Relaxed structures from a DFT study of the Zn vacancy at the perfect basal screw dislocation in ZnO (P63mc)

They can include metastable forms and reference structures, such as a clean host or a free molecule. Learned potentials proposed many of the starting structures, and made any amorphous part.

The defect in the dipole's cell (O288Zn287, charge -2), relaxed in r2SCAN:
575
Lattice="16.8602 -15.5683 1.6174 16.7856 15.5684 -1.618 0 0 12.941" pbc="T T T"
O 23.574 7.468 -0.675
Zn 10.477 8.105 -0.656
O 12.315 7.485 -0.47
Zn 21.689 8.102 -0.482
O 21.739 10.09 -0.468
Zn 12.351 10.693 -0.479
O 21.694 4.901 -0.385
Zn 12.385 5.519 -0.404
O 18.173 7.447 -0.391
O 16.104 10.488 -0.379
Zn 17.978 10.653 -0.378
O 16.101 4.842 -0.307
Zn 17.922 5.584 -0.309
O 18.032 12.703 -0.298
Zn 16.097 13.094 -0.294
O 12.348 2.257 -0.191
Zn 21.67 2.937 -0.207
O 17.955 2.258 -0.131
Zn 16.091 2.905 -0.126
O 16.136 -0.334 0.136
Zn 18 0.309 0.129
O 21.743 -0.304 0.187
Zn 12.4 0.312 0.2
O 3.948 2.289 0.206
Zn 30.111 2.873 0.182
O 17.998 -2.919 0.309
Zn 16.129 -2.297 0.303
Zn 23.581 0.362 0.33
O 12.398 -2.927 0.388
Zn 21.731 -2.275 0.4
O 10.553 -0.31 0.417
O 26.287 2.251 0.362
Zn 7.736 2.872 0.461
O 23.593 -2.877 0.611
Zn 10.545 -2.271 0.585
O 7.723 4.848 0.588
Zn 26.353 5.472 0.611
O 10.536 -5.512 0.68
Zn 23.607 -4.856 0.655
O 27.327 -5.483 0.941
Zn 24.507 8.094 0.941
Zn 6.805 -4.856 0.967
O 6.813 -2.872 1.01
Zn 27.335 -2.265 1.038
O 24.52 4.849 1.03
Zn 9.568 5.489 1.003
O 9.525 7.466 0.964
Zn 13.33 8.099 1.12
O 13.261 10.085 1.143
O 29.182 -2.892 1.239
Zn 4.941 -2.273 1.225
O 27.336 -0.296 1.208
O 9.507 2.247 1.25
Zn 24.511 2.874 1.161
O 13.297 4.853 1.208
Zn 20.73 5.547 1.226
O 20.813 7.508 1.165
Zn 18.881 8.117 1.215
Zn 15.155 10.638 1.242
Zn 20.793 10.702 1.154
Zn 6.801 0.357 1.287
O 18.893 4.876 1.317
Zn 15.184 5.559 1.284
O 18.941 10.104 1.257
Zn 18.923 13.288 1.323
O 4.96 -0.292 1.431
Zn 29.192 0.303 1.427
O 20.741 2.281 1.413
Zn 13.302 2.912 1.428
O 15.063 7.434 1.402
O 15.122 12.684 1.371
O 32.962 -0.392 1.49
Zn 1.163 0.256 1.495
O 15.156 2.256 1.493
Zn 18.876 2.927 1.48
O 15.185 -13.326 1.747
Zn 18.937 -12.685 1.757
O 13.338 -0.328 1.823
O 18.94 -0.32 1.75
Zn 15.2 0.304 1.752
Zn 20.796 0.339 1.797
O 29.143 2.272 1.801
Zn 4.894 2.912 1.826
O 18.95 -10.703 1.918
Zn 15.201 -10.098 1.922
O 15.198 -2.925 1.924
Zn 18.929 -2.286 1.926
O 13.335 -10.718 2.013
Zn 20.815 -10.073 2
O 15.196 -8.119 2.001
Zn 18.938 -7.486 2.005
O 18.939 -5.51 2.005
Zn 15.2 -4.896 2.008
O 20.796 -2.905 2.021
Zn 13.332 -2.291 2.003
O 24.59 -0.27 1.99
Zn 9.572 0.342 2.025
Zn 27.29 2.889 1.978
O 20.805 -8.096 2.102
Zn 13.328 -7.498 2.087
O 13.337 -5.522 2.104
Zn 20.806 -4.881 2.09
O 6.728 2.257 2.051
O 9.593 -2.896 2.208
Zn 24.544 -2.243 2.222
O 27.316 4.852 2.228
Zn 6.774 5.479 2.208
O 9.581 -8.117 2.273
Zn 24.544 -7.473 2.294
O 24.537 -5.491 2.274
Zn 9.598 -4.872 2.295
O 7.748 -5.492 2.585
Zn 26.398 -4.859 2.562
Zn 7.762 -2.244 2.632
O 10.517 4.865 2.621
Zn 23.56 5.488 2.643
O 23.596 7.465 2.569
Zn 10.478 8.104 2.578
O 26.37 -2.879 2.653
O 4.021 -2.88 2.848
Zn 26.352 0.333 2.836
O 23.509 2.259 2.807
O 21.698 4.899 2.846
Zn 12.392 5.532 2.812
O 12.312 7.493 2.774
Zn 16.108 8.109 2.813
Zn 21.732 8.119 2.765
O 21.749 10.1 2.779
Zn 12.342 10.687 2.757
Zn 30.139 -2.291 2.862
O 7.813 -0.27 2.862
Zn 10.509 2.911 2.866
O 16.11 4.863 2.932
Zn 17.957 5.532 2.92
O 17.991 7.499 2.869
O 16.113 10.096 2.876
Zn 17.97 10.707 2.85
O 17.977 12.693 2.943
Zn 16.096 13.283 2.942
O 30.137 -0.305 3.041
Zn 21.673 2.934 3.024
O 2.146 -0.294 3.116
Zn 4.003 0.331 3.056
Zn 32.023 0.257 3.088
O 12.353 2.27 3.05
O 17.958 2.272 3.106
Zn 16.092 2.917 3.104
O 17.996 -13.318 3.365
Zn 16.13 -12.701 3.36
O 16.136 -0.324 3.374
O 21.741 -0.3 3.424
Zn 12.402 0.321 3.437
Zn 17.999 0.319 3.364
O 3.946 2.288 3.44
Zn 30.108 2.876 3.415
O 16.141 -10.719 3.537
Zn 18.006 -10.088 3.532
O 17.997 -2.914 3.546
Zn 16.129 -2.289 3.54
O 21.763 -10.682 3.617
Zn 12.391 -10.097 3.63
O 18.001 -8.11 3.623
Zn 16.132 -7.493 3.617
O 16.137 -5.518 3.627
Zn 18.002 -4.887 3.621
O 12.399 -2.923 3.625
Zn 21.73 -2.271 3.636
Zn 23.581 0.361 3.565
O 26.289 2.249 3.599
O 12.388 -8.118 3.704
Zn 21.75 -7.479 3.718
O 21.744 -5.499 3.709
Zn 12.399 -4.894 3.72
O 10.555 -0.305 3.653
Zn 7.737 2.873 3.695
O 23.591 -2.876 3.847
Zn 10.546 -2.267 3.82
O 7.727 4.849 3.822
Zn 26.358 5.471 3.846
O 23.604 -8.11 3.916
Zn 10.523 -7.491 3.89
O 10.538 -5.512 3.915
Zn 23.606 -4.856 3.89
O 27.322 -5.483 4.181
Zn 6.815 -4.848 4.204
O 6.819 -2.867 4.249
Zn 9.572 5.492 4.236
O 9.529 7.467 4.204
Zn 24.526 8.097 4.182
Zn 27.334 -2.267 4.275
O 24.523 4.848 4.266
O 27.34 -0.297 4.445
Zn 24.513 2.872 4.397
O 13.309 4.888 4.447
O 20.791 7.503 4.38
Zn 13.317 8.094 4.355
O 13.288 10.081 4.372
Zn 20.787 10.713 4.386
O 29.18 -2.899 4.482
Zn 4.951 -2.265 4.463
Zn 6.804 0.36 4.521
O 9.508 2.251 4.486
Zn 15.183 5.539 4.53
Zn 20.758 5.531 4.465
O 15.178 7.501 4.495
Zn 18.915 8.129 4.465
O 18.926 10.108 4.478
Zn 15.158 10.699 4.47
O 20.741 2.291 4.65
O 18.901 4.899 4.553
O 15.15 12.683 4.567
Zn 18.916 13.301 4.554
O 4.962 -0.287 4.668
O 32.966 -0.298 4.73
Zn 1.186 0.309 4.728
Zn 29.194 0.305 4.66
O 15.158 2.279 4.73
Zn 13.302 2.931 4.664
Zn 18.878 2.935 4.718
O 15.183 -13.319 4.975
Zn 18.937 -12.681 4.976
O 18.938 -0.31 4.987
Zn 15.202 0.322 4.989
Zn 20.795 0.346 5.033
O 29.145 2.272 5.037
O 18.951 -10.701 5.148
O 13.341 -0.318 5.059
Zn 4.893 2.914 5.059
O 13.335 -10.717 5.248
Zn 15.201 -10.096 5.152
Zn 20.815 -10.071 5.234
O 15.196 -8.118 5.234
Zn 18.937 -7.484 5.238
O 18.938 -5.508 5.239
Zn 15.201 -4.892 5.243
O 15.198 -2.92 5.159
Zn 13.333 -2.282 5.239
Zn 18.928 -2.277 5.162
O 24.591 -0.27 5.225
Zn 27.291 2.888 5.214
O 20.803 -8.095 5.336
Zn 13.329 -7.496 5.319
O 13.338 -5.521 5.338
Zn 20.804 -4.877 5.324
O 20.794 -2.901 5.256
Zn 9.574 0.345 5.26
O 6.728 2.26 5.285
O 9.597 -2.892 5.444
Zn 6.775 5.479 5.442
O 9.592 -8.118 5.51
Zn 24.547 -7.473 5.53
O 24.536 -5.491 5.51
Zn 9.605 -4.868 5.531
Zn 24.545 -2.243 5.457
O 27.318 4.851 5.464
O 7.754 -5.49 5.823
Zn 26.395 -4.86 5.8
O 23.588 7.466 5.796
Zn 10.5 8.096 5.81
O 26.37 -2.88 5.891
Zn 7.768 -2.24 5.871
O 10.521 4.869 5.857
Zn 23.57 5.487 5.881
O 23.511 2.26 6.043
O 12.357 7.494 5.994
Zn 21.728 8.118 5.99
O 21.74 10.098 6.004
Zn 12.35 10.686 5.988
O 4.006 -2.873 6.078
Zn 30.143 -2.286 6.09
O 7.815 -0.267 6.098
Zn 26.353 0.334 6.071
Zn 10.508 2.913 6.104
O 21.705 4.901 6.087
Zn 12.387 5.525 6.069
O 17.989 7.506 6.083
Zn 16.114 8.128 6.089
O 16.11 10.109 6.087
Zn 17.974 10.716 6.092
O 16.099 4.895 6.17
Zn 17.959 5.535 6.169
O 17.975 12.698 6.17
Zn 16.098 13.294 6.174
O 2.143 -0.288 6.346
O 30.144 -0.306 6.275
Zn 4.005 0.337 6.291
Zn 32.011 0.305 6.34
O 12.356 2.282 6.284
O 17.953 2.29 6.34
Zn 16.088 2.937 6.347
Zn 21.676 2.933 6.266
O 18 -13.284 6.601
Zn 16.127 -12.689 6.587
O 16.138 -0.316 6.607
Zn 17.998 0.333 6.601
O 21.741 -0.297 6.658
Zn 12.405 0.331 6.674
O 3.946 2.292 6.675
Zn 30.1 2.892 6.651
O 16.141 -10.71 6.77
Zn 18.007 -10.086 6.764
O 17.996 -2.912 6.78
Zn 16.129 -2.282 6.774
Zn 23.582 0.362 6.8
O 26.289 2.249 6.835
O 21.764 -10.681 6.851
Zn 12.391 -10.092 6.863
O 12.392 -8.115 6.938
O 18.001 -8.108 6.856
Zn 16.133 -7.493 6.851
O 16.137 -5.517 6.86
O 21.743 -5.497 6.942
Zn 18.002 -4.884 6.855
O 12.401 -2.92 6.858
Zn 21.729 -2.268 6.87
O 10.559 -0.3 6.888
Zn 7.737 2.874 6.929
Zn 21.749 -7.476 6.951
Zn 12.402 -4.892 6.954
O 23.602 -8.11 7.148
Zn 10.529 -7.488 7.128
Zn 23.603 -4.854 7.125
O 23.589 -2.874 7.081
Zn 10.55 -2.262 7.056
O 7.728 4.85 7.056
Zn 26.359 5.471 7.082
O 10.542 -5.51 7.151
O 27.336 -5.489 7.411
Zn 6.811 -4.848 7.437
O 9.532 7.466 7.422
Zn 24.523 8.097 7.412
O 6.813 -2.866 7.48
Zn 27.342 -2.267 7.507
O 24.525 4.848 7.504
Zn 9.572 5.49 7.475
Zn 24.514 2.872 7.635
O 20.788 7.504 7.599
Zn 13.31 8.099 7.631
O 13.286 10.085 7.604
Zn 20.786 10.714 7.622
O 29.193 -2.9 7.706
Zn 4.947 -2.261 7.695
O 27.343 -0.298 7.678
O 9.507 2.252 7.72
O 13.311 4.892 7.693
Zn 20.759 5.532 7.708
O 15.174 7.506 7.682
Zn 18.914 8.131 7.703
O 18.924 10.11 7.705
Zn 15.156 10.701 7.706
Zn 6.804 0.362 7.756
O 18.902 4.9 7.785
Zn 15.183 5.547 7.808
O 15.149 12.686 7.778
Zn 18.916 13.301 7.79
O 4.961 -0.284 7.901
Zn 29.194 0.309 7.894
O 20.739 2.291 7.886
Zn 13.302 2.934 7.908
O 32.963 -0.292 7.957
Zn 1.185 0.317 7.964
O 15.156 2.28 7.962
Zn 18.876 2.938 7.963
O 15.181 -13.287 8.213
Zn 18.941 -12.664 8.217
O 18.94 -0.312 8.217
Zn 15.203 0.324 8.225
O 13.343 -0.319 8.292
Zn 20.795 0.346 8.27
O 29.144 2.275 8.271
Zn 4.894 2.917 8.295
O 18.952 -10.688 8.384
Zn 15.201 -10.091 8.387
O 15.198 -2.923 8.391
Zn 18.928 -2.278 8.395
O 13.333 -10.705 8.484
Zn 20.819 -10.066 8.468
O 15.197 -8.114 8.469
Zn 18.938 -7.483 8.472
O 18.939 -5.507 8.472
Zn 15.202 -4.894 8.477
O 20.794 -2.902 8.49
Zn 13.334 -2.284 8.474
O 24.593 -0.268 8.459
Zn 9.575 0.347 8.496
O 6.728 2.262 8.52
Zn 27.29 2.892 8.45
O 20.806 -8.091 8.571
Zn 13.33 -7.495 8.556
O 13.338 -5.52 8.573
Zn 20.805 -4.878 8.559
O 9.59 -8.118 8.742
O 24.538 -5.491 8.74
O 9.595 -2.891 8.675
Zn 24.545 -2.242 8.69
O 27.318 4.854 8.701
Zn 6.776 5.48 8.677
Zn 24.549 -7.473 8.759
Zn 9.603 -4.867 8.764
Zn 26.396 -4.859 9.026
O 23.591 7.465 9.023
Zn 10.471 8.104 9.044
O 7.753 -5.49 9.052
O 26.371 -2.88 9.117
Zn 7.766 -2.239 9.103
O 10.521 4.867 9.093
Zn 23.564 5.487 9.118
O 12.309 7.494 9.216
Zn 21.729 8.118 9.217
O 21.746 10.1 9.229
Zn 12.339 10.692 9.22
O 4.005 -2.872 9.307
Zn 30.142 -2.283 9.328
O 7.814 -0.266 9.332
Zn 26.353 0.336 9.304
O 23.508 2.26 9.279
Zn 10.509 2.913 9.341
O 21.702 4.9 9.325
Zn 12.393 5.533 9.324
O 17.984 7.503 9.296
O 16.107 10.105 9.302
Zn 17.966 10.71 9.335
O 16.108 4.873 9.406
Zn 17.956 5.537 9.415
Zn 16.101 8.117 9.366
O 17.976 12.697 9.397
Zn 16.095 13.288 9.406
O 30.144 -0.303 9.507
Zn 4.005 0.338 9.527
O 12.352 2.27 9.515
Zn 21.673 2.935 9.505
O 2.143 -0.287 9.575
Zn 32.01 0.307 9.579
O 17.951 2.272 9.572
Zn 16.088 2.929 9.59
O 18 -13.278 9.835
Zn 16.13 -12.676 9.83
O 16.138 -0.328 9.838
Zn 17.999 0.32 9.835
O 21.743 -0.301 9.892
Zn 12.403 0.322 9.908
O 3.946 2.293 9.91
Zn 30.1 2.894 9.887
O 16.142 -10.699 10.007
Zn 18.01 -10.079 10.002
O 17.998 -2.917 10.013
Zn 16.129 -2.292 10.008
Zn 23.582 0.362 10.036
O 21.764 -10.678 10.086
Zn 12.389 -10.086 10.101
O 18.003 -8.103 10.092
Zn 16.132 -7.494 10.088
O 16.137 -5.518 10.096
Zn 18.003 -4.89 10.09
O 12.399 -2.925 10.091
Zn 21.731 -2.272 10.105
O 10.557 -0.306 10.123
O 26.288 2.252 10.069
O 12.388 -8.11 10.174
Zn 21.753 -7.476 10.186
O 21.746 -5.497 10.177
Zn 12.399 -4.896 10.189
Zn 7.736 2.874 10.165
O 23.593 -2.876 10.316
Zn 10.547 -2.267 10.292
O 7.725 4.849 10.291
Zn 26.356 5.473 10.318
O 23.608 -8.108 10.381
Zn 10.522 -7.488 10.364
O 10.537 -5.51 10.386
Zn 23.608 -4.855 10.359
O 27.323 -5.483 10.642
Zn 6.814 -4.848 10.67
O 6.816 -2.866 10.712
Zn 27.331 -2.263 10.739
O 24.522 4.849 10.74
Zn 9.569 5.491 10.708
O 9.526 7.467 10.668
Zn 24.509 8.093 10.652
O 15.056 7.447 10.779
O 20.804 7.506 10.814
O 13.261 10.096 10.833
O 29.177 -2.894 10.93
Zn 4.949 -2.264 10.927
O 27.34 -0.294 10.911
Zn 24.512 2.874 10.87
O 13.306 4.862 10.929
Zn 20.731 5.546 10.943
Zn 13.302 8.109 10.864
Zn 18.88 8.12 10.946
O 18.939 10.107 10.924
Zn 15.154 10.653 10.945
Zn 20.792 10.704 10.854
Zn 6.803 0.361 10.992
O 9.506 2.247 10.954
O 18.895 4.871 11.011
O 15.117 12.706 10.975
Zn 18.92 13.29 11.023
O 4.961 -0.285 11.134
Zn 29.193 0.309 11.13
O 20.739 2.281 11.121
Zn 13.305 2.92 11.141
Zn 15.192 5.591 11.057
O 32.967 -0.291 11.184
Zn 1.187 0.31 11.2
O 15.155 2.254 11.194
Zn 18.873 2.927 11.196
O 15.18 -13.284 11.446
Zn 18.941 -12.664 11.456
O 13.339 -0.331 11.526
O 18.941 -0.322 11.452
Zn 15.201 0.303 11.457
Zn 20.796 0.339 11.504
O 29.144 2.277 11.504
Zn 4.893 2.914 11.532
O 18.952 -10.687 11.62
Zn 15.203 -10.094 11.628
O 15.198 -2.927 11.626
Zn 18.93 -2.287 11.63
O 13.332 -10.703 11.719
Zn 20.82 -10.067 11.705
O 15.197 -8.115 11.707
Zn 18.939 -7.486 11.711
O 18.94 -5.51 11.709
Zn 15.201 -4.899 11.713
O 20.797 -2.906 11.725
Zn 13.332 -2.294 11.708
O 24.591 -0.269 11.695
Zn 9.572 0.342 11.731
Zn 27.29 2.891 11.685
O 20.808 -8.091 11.806
Zn 13.329 -7.498 11.794
O 13.336 -5.522 11.81
Zn 20.807 -4.882 11.795
O 6.728 2.26 11.756
O 9.592 -2.895 11.911
Zn 24.544 -2.243 11.927
O 27.316 4.854 11.936
Zn 6.774 5.478 11.914
O 9.582 -8.116 11.979
Zn 24.544 -7.472 11.999
O 24.538 -5.491 11.978
Zn 9.599 -4.872 12
O 7.748 -5.493 12.289
Zn 26.398 -4.858 12.267
Zn 7.761 -2.244 12.34
O 10.51 4.862 12.327
O 26.371 -2.878 12.356
Zn 23.554 5.491 12.351
O 4.017 -2.878 12.537
Zn 26.353 0.334 12.54
O 23.507 2.259 12.513
Zn 30.129 -2.285 12.558
O 7.812 -0.27 12.568
Zn 10.509 2.908 12.573
O 30.132 -0.3 12.743
O 2.146 -0.289 12.806
Zn 32.022 0.242 12.835
Zn 4.004 0.332 12.764
O 18.001 -13.282 13.07
Zn 16.125 -12.698 13.076
O 16.139 -10.714 13.246
Zn 18.007 -10.091 13.242
O 21.762 -10.68 13.323
Zn 12.39 -10.093 13.341
O 18.002 -8.111 13.329
Zn 16.133 -7.496 13.325
O 16.137 -5.52 13.333
Zn 18.003 -4.891 13.326
O 12.386 -8.115 13.411
Zn 21.75 -7.478 13.425
O 21.745 -5.499 13.414
Zn 12.398 -4.898 13.425
O 23.604 -8.11 13.62
Zn 10.521 -7.491 13.598
